Computed values

| Compound | Space group | Case | Method | Remark | Result |
|---|---|---|---|---|---|
| InGa3Al3P7 | R3m | neutral Ga vacancy (site 2 of 3), 42-atom cell | DFT-r2SCAN | - | calculated HOMO-LUMO gap 0.000 eV |
| HfTiSe3Te | P21/m | neutral Cu interstitial, 24-atom cell, from the pure elements | rVV10 | - | defect formation enthalpy ΔHf 0.4 eV |
| ordered ZrSe₁.₅Te₀.₅ | C2/m, no. 12 | 2D slab, 1L | r²SCAN+D3(BJ) | - | VBM depth below vacuum 5.3 eV |
| TiNiP | Pnma, no. 62 | Co on the Ni site (Co_Ni), on 1 of 8 sublattice sites | DFT-HSE06 | - | substitutional energy 0.4 eV |
| CoAuSn₄ | - | film, in (10-10) orientation,, ~8 Å thick ({211} of the parent cubic lattice) | DFT-HSE06 | - | vacuum work function 4.5 eV |
| RbCo₂Se₂ | I4/mmm, no. 139 | - | HSE12s | - | calculated energy gap 0.0 eV |
| WMoC | Pca21 | (100) surface, 12.1 Å film | BLYP | - | vacuum work function 4.0 eV |
| Ba₂LaIrO₆ | R-3, no. 148 | F on the O site (F_O), on 1 of 18 sublattice sites | DFT-r2SCAN | - | substitutional energy -1.3 eV |
| CdHg3S4 | P-43m | - | PET-MAD-S 1.6 (machine-learned potential) | - | V/N 26 Å^3/atom |
| ordered PbS₀.₅Se₀.₅ | P4mm, no. 99 | Cl on the S site (Cl_S), on 1 of 8 sublattice sites | DFT-r2SCAN | doubtful: it includes the strain energy of another functional's geometry | substitutional energy -0.5 eV |
| MoAl₅ | R-3c, no. 167 | - | DFT-PBEsol | - | density of states within about 0.4 eV of the Fermi energy 0.262 states/eV per atom |
| Ti₆PdAu | Pm-3, no. 200 | neutral Ti vacancy (V_Ti), cell size N_atoms = 32 | r²SCAN+SOC | - | density of states within about 0.4 eV of the Fermi energy 1.176 states/eV per atom |
| In₃GaAl₄SbAs₇ | Pm, no. 6 | - | DFT-HSE06 | - | mean interatomic distance between antimony and its 4 nearest neighbouring atoms 2.647 Å; mean interatomic distance between arsenic and its 4 nearest neighbouring atoms 2.543 Å |
| ZrPd₆Au₂ | C2/m, no. 12 | neutral Pd vacancy (V_Pd) (next to 4 Au, 5 Pd and 3 Zr), cell size N_atoms = 36 | DFT-HSE06 | - | density of states within about 0.4 eV of the Fermi energy 0.326 states/eV per atom |
| Fe₂CoNiPt₂ | Amm2, no. 38 | - | EAM (force field) | - | energy of mixing ΔE_mix (reference states: FeCoPt and FeNiPt, both in space group P63/mmc) 0.098 meV atom⁻¹ |
| FrYS₂ | R-3m, no. 166 | - | DFT-HSE06 | - | bulk modulus 44 GPa |
| rubidium aluminate (RbAlO₂) | I-42d, no. 122 | (110) surface, thickness t = 15.8 Å | DFT-PBEsol | - | E_vac − E_CBM 1.7 eV |
| Ti₃Ir₂Pt | - | film, in (101) orientation,, ~11 Å thick ({301} of the parent tetragonal lattice), outermost Ir replaced by Ni | DFT-HSE06 | - | vacuum work function 4.4 eV |
| Sr₂SnS₃ | C2/c, no. 15 | (001) surface, thickness t = 4.0 Å | DFT-HSE06 | - | mean NN distance 2.681 Å; slab thickness between the outermost nuclei 2.464 Å; shortest interatomic distance 2.431 Å |
| L12 titanium trialuminide | - | Cd on the Ti site (Cd_Ti), doped with 25% cadmium | DFT-HSE06 | - | density of states within about 0.4 eV of the Fermi energy 0.358 states/eV per atom |
| ZnPbTi₄N₂ | P-6m2, no. 187 | - | r²SCAN+rVV10 | - | density of states within about 0.4 eV of the Fermi energy 0.556 states/eV per atom |
| Fe₃Co₄NiB₄ | Cmm2, no. 35 | - | DFT-r2SCAN | - | density of states within about 0.4 eV of the Fermi energy 0.539 states/eV per atom; spin polarization ratio near the Fermi energy -53.37 %; highest spin moment of any atom 2.577 Bohr magnetons |
| ordered Sr₀.₅Ca₁.₅Ge | Pmc2₁, no. 26 | - | DFT-PBEsol | - | V/N 29 Å^3/atom |
| RbNa₂Au₃BiSb | R3m, no. 160 | - | SevenNet-l3i5+D3(BJ) (machine-learned potential) | - | formation enthalpy -0.4 eV per atom |
| B2 cobalt aluminide | Pm-3m, no. 221 | - | DFT-PBEsol | - | density of states within about 0.4 eV of the Fermi energy 0.477 states/eV per atom |
| CdZn2S2Te | P3m1 | - | r²SCAN0 | - | calculated widest DOS gap near the Fermi level EF 2.126 eV; calculated HOMO-LUMO gap 2.126 eV |
| ordered NiTe₀.₅Se₁.₅ | - | neutral Te vacancy (V_Te) in a sheet, 36-site supercell, all Δμ = 0 relative to the elemental phases | DFT-r2SCAN | - | defect formation enthalpy ΔHf 0.4 eV |
| Nb₄AlC₂As | P-6m2, no. 187 | - | DFT-r2SCAN | - | calculated energy gap 0.0 eV |
| TaNi4Ga | C2/m | (010) surface, 7.8 Å film | HSEsol | - | vacuum work function 4.7 eV |
| indium monoselenide (InSe) | - | 2D slab | DFT-PBEsol | - | calculated energy gap 1.7 eV |
| TiAlN₂ | R-3m, no. 166 | - | DFT-r2SCAN | - | a-axis length 2.907 Å; c lattice constant 14.64 Å; crystal density 4.782 g/cm3; mean NN distance 2.050 Å; shortest interatomic distance 2.023 Å |
| InGa3Te10 | Cm | - | TPSSh | doubtful: it includes the strain energy of another functional's geometry | energy of mixing ΔE_mix (reference states: Ga₂Te₅ and In₂Te₅, both in space group Cmc21) 4.412 meV atom⁻¹ |